BaMnTeO6 (P312); r²SCAN+U; bulk modulus divided by modulus of rigidity: 2.21; longitudinal speed of sound: 5.62 km s⁻¹; shear-wave speed cs: 2.98 km s⁻¹; mean sound velocity vm: 3.34 km s⁻¹; T_Debye: 406 K; minimum lattice thermal conductivity: 1.1 W/mK
NbS2I2 (C2/m); r²SCAN+rVV10; mean Bader atomic volume of niobium: 13.2 Å³; mean Bader atomic volume of sulfur: 24.4 Å³; mean Bader atomic volume of iodine: 40.3 Å³
Pt3Te2 (C2/c); r2SCAN meta-GGA; reflectivity (450 nm): 50 %; reflectivity (550 nm): 54 %; reflectivity (633 nm): 57 %; reflectivity (650 nm): 58 %
Ba2GdMoO6 (C2/m); r²SCAN+U; pressure derivative of the band gap: -10.7 meV/GPa; calculated derivative of the band gap with respect to ln V: 1.48 eV; calculated V(∂Eg^dir/∂V): 0.78 eV; volume dependence of the magnetic moment, ∂ln m/∂ln V: 0.07; hydrostatic bulk modulus: 139 GPa
KFe3F9 (Amm2); HSE06 hybrid DFT; calculated Eg: 1.17 eV
YPd2Zn3 (P6/mmm); r2SCAN meta-GGA; shear modulus: 46.6 GPa; Young's modulus (Y): 123 GPa; transverse contraction ratio: 0.33; D_calc: 8.15 g/cm^3; hydrostatic bulk modulus: 117 GPa; AU: 0.03
Zr2AsS2 (R-3m); r²SCAN+rVV10; 4d orbital population per Zr atom (occupied states): 2.8; 4s orbital population per As atom (occupied states): 1.5; As 4s-band center vs. EF (occupied states): -12.04 eV; 4p orbital population per As atom (occupied states): 3.9; As 4p-band center vs. EF (occupied states): -4.05 eV; 3p orbital population per S atom (occupied states): 4.5
PtAu2Sn6 (P-31m); r2SCAN meta-GGA; interband ε2 at 0.5 eV: 104; interband ε2 at 0.75 eV: 76; interband ε2 at 1 eV: 56; interband ε2 at 1.25 eV: 42; interband ε2 at 1.5 eV: 34; interband ε2 at 2 eV: 27
NdIrP (I41md); r2SCAN meta-GGA; CIELAB lightness: 75; CIELAB a* (+ red, − green): -2; CIELAB b*: 2; CIE 1976 a,b chroma: 3
FeSnSbO6 (P-31c); HSE06 hybrid DFT; calculated Eg^dir: 3.51 eV; calculated band-gap energy (incl. SOC): 3.50 eV
MnCoPt6 (C2/m); r2SCAN meta-GGA; ωp: 4.35 eV; rms Fermi velocity ⟨v_F²⟩^(1/2): 3.47 ×10⁵ m/s; resistivity–mean free path product (ρλ): 10.8 ×10⁻¹⁶ Ω m²; lowest plasma frequency ωp: 4.18 eV; ωp,max: 4.51 eV; best-axis ρλ: 10.3 ×10⁻¹⁶ Ω m²
C10H13BiI2O2 (C2/c); r²SCAN+rVV10; mean Bader atomic volume of hydrogen: 6.8 Å³; mean Bader atomic volume of carbon: 9.9 Å³; mean Bader atomic volume of bismuth: 25.5 Å³; mean Bader atomic volume of oxygen: 11.6 Å³; mean Bader atomic volume of iodine: 51.8 Å³
Te2BrCl (C2/m); r²SCAN+rVV10 shifted to the HSE06 gap; n(589 nm) nearly ⊥ ab: 3.34; refractive index for 589 nm light polarised at an angle of 9° to the a-axis: 4.38; RI at 589 nm (along b): 4.83
NbRh5Ga4 (P4/mmm); r2SCAN meta-GGA; 4p orbital population per Ga atom (occupied states): 2.1; Ga 4p-band center vs. EF (occupied states): -4.76 eV
Ca2AuP (R-3m); r²SCAN+rVV10; ΔEf: -1.01 eV per atom
Pb2CuO2Cl2 (I4/mmm); r²SCAN+U+rVV10; V/N: 17.9 A^3/atom
ordered PrOBr0.5Cl0.5 (P4mm); r2SCAN meta-GGA; ΔEf: -3.25 eV per atom
TaPd8 (I4/mmm); r2SCAN meta-GGA; shortest Pd–Pd distance: 2.71 angstrom; first-neighbor distance r(Ta–Pd): 2.73 angstrom
ordered Hf0.5Zr0.5Rh (Cmcm); r2SCAN meta-GGA (remark: metallic, and in good metals electrons carry most of the heat); bulk modulus divided by modulus of rigidity: 2.93; longitudinal speed of sound: 4.88 km s⁻¹; shear-wave speed cs: 2.36 km s⁻¹; mean sound velocity vm: 2.65 km s⁻¹; T_Debye: 302 K; minimum lattice thermal conductivity: 0.78 W/mK
Ba2TbWO6 (C2/m); r²SCAN+U; ΔEf: -3.15 eV per atom
Zr3Ni4Bi2Sb2 (I-42m); r²SCAN shifted to the HSE06 gap; calculated onset energy in excess of the band gap Eg: 0.75 eV; E_onset (direct absorption, α = 10/μm): 1.64 eV; α_dir(589 nm): 62 per μm; ideal PCE at 0.5 μm absorber thickness (direct transitions only): 10.1 %
Zr3Al (P63/mmc); r2SCAN meta-GGA; bulk modulus K: 102 GPa
Fe3Ni8 (C2/m); r2SCAN meta-GGA; N(EF): 0.81 per eV per atom
KCuTiSe2S (P21/m); r²SCAN shifted to the HSE06 gap; long-wavelength refractive index: 3.08; ε_inf: 9.48; index of refraction at 589 nm: 3.76; birefringence Δn at long wavelengths: 0.788; birefringence at a wavelength of 589 nm: 1.739; E_onset (direct absorption, α = 1/μm): 0.78 eV
Mg3PtGa3 (C2/m); r2SCAN meta-GGA; average QTAIM charge of Mg: 1.56 e; average QTAIM charge of Pt: -2.12 e; average QTAIM charge of Ga: -0.85 e
Cu5Ag (Pmmm); r2SCAN meta-GGA; free-carrier plasma energy without interband screening: 8.62 eV; lowest bare plasma energy over all polarisations: 8.43 eV; −Re(ε)/Im(ε) at a wavelength of 633 nm: 1.4; solar absorptance αs (opaque): 19 %; daylight transmittance of a 10 nm film: 42 %; bandwidth of hyperbolic dispersion: 0.00 eV
Zr5Ge3N (P63/mcm); r2SCAN meta-GGA; reflectivity (450 nm): 46 %; reflectivity (550 nm): 45 %; reflectivity (633 nm): 48 %; reflectivity (650 nm): 47 %
Na2FeIO6 (P21/c); HSE06 hybrid DFT; calculated Eg: 2.99 eV
Tutton salt K2Ni(SeO4)2·6H2O; r²SCAN+U; Nv at 300 K: 3.5e+20 cm⁻³; spacing between the uppermost valence band and the next one of like spin: 0.00 eV; separation of the valence-band edges of the two spin channels: 0.31 eV
Y2CuAu4Ga3 (P-4m2); r2SCAN meta-GGA; CIELAB lightness: 79; CIELAB a* (+ red, − green): 8; CIELAB b*: 16; CIE 1976 a,b chroma: 17
Cs2VF6 (Immm); r²SCAN+U; net spin moment: 0.11 μB per atom
Y4AuTeSe2 (P2/m); r²SCAN+rVV10; interband ε2 at 3 eV: 4.5; interband ε2 at 5 eV: 7.5